Formula, Space group, Case, Method, Remark, Calculated highest occupied to lowest unoccupied eigenvalue gap [eV]
Cs3K2AuAs2, R-3m, "neutral Au-on-As antisite, 32-atom cell", DFT-HSE06, doubtful, 0.545